Calculated properties

Zn2ScSbO6 (R3), +2.4% uniaxial strain parallel to [0001] / DFT (LDA) / volume: 11.0 Å³/atom